compound & symmetry & system & functional & remark & result \\
\hline
wz-Al$_{0.67}$Sc$_{0.33}$N with a cation-site La concentration of 8.33% & - & (0001)-oriented film at -3% epitaxial strain, biaxial, one Al$_{28}$Sc$_{16}$La$_4$N$_{48}$ special quasirandom structure, uniform switching through the hexagonal layered (h-BN-type) phase & r²SCAN+rVV10 & not checked against measurements & ferroelectric switching barrier 457.6 meV per formula unit; end-point energy difference of the switching path (final minus initial) at fixed dopant arrangement 12.2 meV per formula unit; half of the polarisation reversal 2P_s along the c-axis 121.8 μC/cm2 \\
TaN (tantalum(III) nitride) & P$\bar{6}$m2, #187 & freestanding 0.72-nm-thick (0001)-oriented thin film, thickness 5 atomic layers, two Ta-terminated surfaces, plus an ordered top-side Cl adlayer, areal density 6.7 at./nm², T = 300 K, I ∥ [1$\bar{1}$00] & r2SCAN & not checked against measurements; a slightly lower magnetic state may exist; the adsorbed atoms are so close that they probably repel and overlap; for the clean film: magnetic here, unlike the bulk, perhaps spuriously; for the clean film: functionals differ widely on its moments; for the clean film: not relaxed again in its lowest spin state; for the clean film: another spin state competes & G$_{bal}$/G$_{bal}$,clean along the same crystal direction 0.776 \\
Eu-doped m-HfO$_2$ (P21/c), 6.25 cat% Eu, with 1.56% compensating O vacancies & - & zero stress, one Hf$_{30}$Eu$_2$O$_{63}$ special quasirandom structure (SQS) & HSE06 & not checked against measurements; 4f levels left out & calculated band gap (counting any defect levels) 5.5 eV \\
amorphous SiO$_2$ with one OH group per six Si atoms (Si$_{36}$O$_{75}$H$_6$ model) & - & one He atom, diffusion bottleneck in one simulation cell, ring of 11 Si + 11 O, center 1.54 Å from the nearest unperturbed host atom, closest contact d(He–H) = 1.78 Å & r²SCAN on r²SCAN+rVV10 geometries & not checked against measurements; the glass is a bond-switching model & permeation energy barrier ΔE$_{perm}$ (top of the easiest pathway through the glass, with the free gas as zero) 0.27 eV; percolation barrier for diffusion through the glass, measured from the deepest site 0.28 eV \\
low-density a-InGaZnO$_4$ (5.24 g/cm³) with interstitial O & - & at a site where it rests at charge 0 as a peroxide ion, with O bonded to Ga at 1.99 Å, In at 2.21 Å, and O bonded to Zn at 2.07 Å, In at 2.25 Å, Zn at 2.29 Å, Fermi level at the conduction band minimum, against ½O2 & HSE06 (relaxed in HSE06) & a learned potential made the glass; not checked against measurements, and a related check on crystals missed; one site in one model; a lower form of another sort isn't counted & energy of formation for charge state -1 0.41 eV \\
H at an interstitial site in amorphous Ga-Zn oxide (Ga:Zn = 5:1 at. ratio) & - & site mean & r2SCAN & a learned potential made the glass; probably too shallow; leaves out levels buried in the valence band, so may be too shallow & filled Kohn-Sham defect level of H relative to the conduction band minimum (CBM) in the -1 charge state -1.77 eV \\
diamond-cubic Ge & Fd-3m & interstitial Fe, charge +1, 3 unpaired electrons, no free-carrier scattering, 1e20 defects/cm³ & HSE06 (partly with r²SCAN force constants) + T-matrix and Boltzmann transport & the same calculation in r2SCAN missed its lab check on dopants that give free carriers; leaves out scattering by the defect's spin or reorientation; rough, as its electronic state depends on the k-points; rough, as an atom is too loosely held to be harmonic & average rate of phonon scattering by defects at 0.5 THz 0.055 ns⁻¹; average rate of phonon scattering by defects at 1 THz 3.5 ns⁻¹; average rate of phonon scattering by defects at 1.5 THz 85 ns⁻¹; average rate of phonon scattering by defects at 2 THz 39 ns⁻¹; average rate of phonon scattering by defects at 3 THz 41 ns⁻¹; average rate of phonon scattering by defects at 4 THz 45 ns⁻¹ \\
C$_6$H$_{10}$NO$_6$⁺(aq) & - & singlet, protonated at amine N and carboxyl O ×3; ligand, in any protonation state: nitrilotriacetate & ωB97M-V/SMD//B3LYP-D4 with no outer waters & - & most negative IAO atomic charge among the donor atoms -0.57 e; intrinsic atomic orbital (IAO) charge of the most positive hydrogen 0.442 e \\
bare TiN(100) against amorphous SiO$_2$ terminated by 4.1 OH per nm² & - & initial uptake of W(CO)6 after the inhibitor (dimethylamino)trimethylsilane (100 Pa; a layer with a one-molecule gap in each cell wherever it stays), partial pressure of the precursor: 10 Pa & transition-state theory on r²SCAN+rVV10 (no better than guessing on published processes) & this method missed its lab check on sticking probabilities; first steps on ideal surfaces, not a film's selectivity; one patch of a glass that a learned potential made; the limits are for a further step that takes 1 s or no time; the slab has a lower form; this approach missed its lab check on selectivity; uptake on SiO2 is rough & lower bound of log10 of the TiN(100)-to-SiO$_2$ uptake-rate ratio at 250 °C 13.4; upper estimate of the log10 relative uptake rate, TiN (100) versus SiO$_2$, at 250 °C 15.6 \\
P42/nmc Hf$_{0.5}$Zr$_{0.5}$O$_2$ containing 12.5 cation% Gd, 6.25 cation% Ce and compensating vacancies on 3.12% of O sites & - & zero stress, one Hf$_{13}$Zr$_{13}$Gd$_4$Ce$_2$O$_{62}$ special quasirandom structure (SQS) & PBEsol & the same calculation in r2SCAN+rVV10 missed its lab check; the tetragonal cell is distorted, and is tetragonal only on average; nearer to cubic than to tetragonal & orientationally averaged static dielectric constant, clamped cell 29.6; ε$_{min}$^S (static, smallest principal value) 27.8; intermediate principal static dielectric constant (strain-clamped) 29.0; largest principal static dielectric constant at fixed strain 31.9 \\
NH$_2$ adlayer on the N/Ti-terminated TiN(100) surface & - & surface cell area 1.07 nm² & rev-vdW-DF2 & - & work function of the adsorbate-covered surface at 0.9 per nm² 3.23 eV; layer-averaged Bader charge of the adsorbates at a surface density of 0.9 nm⁻² -0.53 e; work function of the adsorbate-covered surface at 3.7 per nm² 3.29 eV; layer-averaged Bader charge of the adsorbates at a surface density of 3.7 nm⁻² -0.51 e; work function of the adsorbate-covered surface at 5.6 per nm² 3.34 eV; layer-averaged Bader charge of the adsorbates at a surface density of 5.6 nm⁻² -0.50 e \\
3C-carborundum & - & vanadium at the Si position, net charge +1 e & r2SCAN & - & onsite force constant Φ$_{ii}$ of the vanadium atom along any direction 28.0 eV/Å² \\